Simulation summary

compound	system	method	ΔE_f per adsorbate at θ = 0.8 nm⁻² (ref. HF(g), SiH4(g), H2(g)) [eV]	ΔE_f per adsorbate at θ = 5.0 nm⁻² (ref. HF(g), SiH4(g), H2(g)) [eV]	ΔE_f per adsorbate at θ = 7.6 nm⁻² (ref. HF(g), SiH4(g), H2(g)) [eV]	ΔE_f per adsorbate at θ = 8.4 nm⁻² (ref. HF(g), SiH4(g), H2(g)) [eV]	ΔE_f per adsorbate at θ = 10.1 nm⁻² (ref. HF(g), SiH4(g), H2(g)) [eV]	ΔE_f per adsorbate at θ = 10.9 nm⁻² (ref. HF(g), SiH4(g), H2(g)) [eV]
Ir(100) slab with a SiF adsorbate layer	A = 1.19 nm²	rev-vdW-DF2	-4.16	-4.26	-4.11	-3.95	-3.68	-3.48